* CdSiPBi (space group I212121, orthorhombic): r²SCAN (remark: doubtful: the gap is so narrow that the bands may be crossed or inverted) theoretical band gap 0.0 eV
* Zr3S2Se4 (space group P3m1, trigonal): LDA volume 23 Å³ per atom
* Cu2ScYO4 (space group P-3m1, trigonal): LDA+U (remark: doubtful) hole mass (harmonic mean over directions) 4.963 m_e
* Sn4MgSe5 (space group R-3m, rhombohedral), under biaxial strain of -0.5% in the (0001) plane: HSE theoretical band gap 0.0 eV